Calculated properties

We ran PBEsol on rescaled r2SCAN geometries (VASP) on O on Si's site at the quadruple Shockley stacking fault (4,4) on (0001) in SiC (P63mc) (4H polytype, Zhdanov numbers counted towards the Si face, charge 0) (remark: not checked against measurements) and found that its segregation energy at the site closest to the fault plane (relative to the bulk hexagonal site, negative if bound) is -0.010 eV.
When Mn substituting for Al at the (112) antiphase boundary in NiAl (Pm-3m, #221) (R = 1/2[11-1]) is calculated with RPBE on r2SCAN geometries (remark: not checked against measurements), the E_seg at the site nearest the fault plane, negative for binding is -0.218 eV.
We ran r2SCAN on Co on Hf's site at the I2 stacking fault on (0001) in Hf (P63/mmc) (remark: not checked against measurements; a lower structure may be missing) and found that its E_seg at the site nearest the fault plane, negative for binding is -0.125 eV and its segregation energy at the lowest-energy site near the fault (negative = bound) is -0.147 eV.
We ran r2SCAN+rVV10 on rescaled rev-vdW-DF2 geometries on Nb in place of one Ti atom in the top plane of the Ti(0001) surface (remark: the same calculation in rev-vdW-DF2 missed its lab check on pure metals; magnetic, but relaxed without spin; reference state: magnetic, but relaxed without spin) and found that its segregation energy E_seg with respect to the same type of site at a depth of 4.5 Å (negative if this site is favoured) is -0.05 eV.
When a single Nb-for-Si substitution in the terminating Si plane of IrSi(011) (shortest axis b, longest axis c) is calculated with rev-vdW-DF2 (remark: this method missed its lab check on pure metals; reference state: a whole plane shifted sideways, so it may depend on the slab's size), the segregation energy E_seg with respect to the same type of site at a depth of 4.5 Å (negative if this site is favoured) is 0.25 eV.
When N substituting for C at an intrinsic stacking fault (ISF) on (111) in C (Fd-3m, #227) (q = 0, impurity together with the carrier it contributes, as at high dopant concentration) is calculated with PBEsol on r2SCAN geometries (remark: not checked against measurements), the E_seg at the site nearest the fault plane, negative for binding is -0.191 eV.
When Sc in place of one Co atom 0.9 Å below the Co/Si-terminated CoSi(100) surface (Sc relaxes off the site) is calculated with BEEF-vdW on rescaled rev-vdW-DF2 geometries (remark: the same calculation in rev-vdW-DF2 missed its lab check on pure metals), the segregation energy E_seg with respect to the same type of site at a depth of 4.3 Å (negative if this site is favoured) is -2.24 eV.
When Mg in place of one Sc atom 2.6 Å below the Sc-terminated ScSi(010) surface (axes c < a < b) is calculated with BEEF-vdW on rescaled rev-vdW-DF2 geometries (remark: the same calculation in rev-vdW-DF2 missed its lab check on pure metals; run without spin, though it may be magnetic; reference state: run without spin, though it may be magnetic), the segregation energy E_seg with respect to the same type of site at a depth of 4.8 Å (negative if this site is favoured) is 0.01 eV.
We ran PBEsol on r2SCAN geometries on (0001) intrinsic stacking fault of type I1 with an H interstitial in AlN (P63mc, #186) (in the q = +1 charge state) (remark: not checked against measurements) and found that its minimum segregation energy over sites in the planar fault, for the side of the polar fault on which the defect has the lower energy, negative if bound to the fault is -0.056 eV and its segregation energy (on the site near the fault that is lowest in r2SCAN, but not in this method, negative if bound, from the side of the polar fault on which the guest's energy is lower) is -0.022 eV.
We ran BEEF-vdW on rescaled rev-vdW-DF2 geometries on ruthenium replacing one aluminum atom 2.1 Å beneath the RuAl(110) surface terminated by aluminum and ruthenium (remark: the same calculation in rev-vdW-DF2 missed its lab check on pure metals; magnetic, but relaxed without spin; reference state: magnetic, but relaxed without spin) and found that its segregation energy E_seg with respect to the same type of site at a depth of 4.2 Å (negative if this site is favoured) is 0.01 eV.
When Y_Os at the (0001) I2 stacking fault in Os (P63/mmc, #194) is calculated with r2SCAN (remark: not checked against measurements), the E_seg at the site nearest the fault plane, negative for binding is -1.241 eV.
We ran HSE06 on r2SCAN geometries (VASP) on Sc substituting for B at the (111) coherent twin boundary in BP (F-43m, #216) (ortho-twin, in the 0 charge state) (remark: not checked against measurements; a lower structure may be missing) and found that its E_seg at the site nearest the fault plane, negative for binding is 0.074 eV and its segregation energy at the lowest-energy site near the fault (negative = bound) is -0.167 eV.
We ran RPBE on r2SCAN geometries on Ir substituting for Pt at the unstable stacking fault for 1/6[11-2] slip on (111) in Pt (Fm-3m, #225) (remark: not checked against measurements) and found that its E_seg at the site nearest the fault plane, negative for binding is 0.035 eV and its segregation energy at the lowest-energy site near the fault (negative = bound) is -0.020 eV.
When Ga substituting for Rh at the (111) coherent twin boundary in Rh (Fm-3m, #225) is calculated with PBEsol on r2SCAN geometries (remark: not checked against measurements), the segregation energy on the site near the fault that is lowest in r2SCAN but not in this method, negative if bound is -0.056 eV.
We ran BEEF-vdW on rescaled rev-vdW-DF2 geometries on one In_N substitutional defect at 2.4 Å depth under the ε-TaN(10-11) surface with N termination (remark: the same calculation in rev-vdW-DF2 missed its lab check on pure metals; metastable, as a structure with a displaced host atom lies over 1 eV lower; reference state: metastable, as a structure with a displaced host atom lies over 1 eV lower) and found that its segregation energy E_seg with respect to the same type of site at a depth of 4.8 Å (negative if this site is favoured) is -0.98 eV.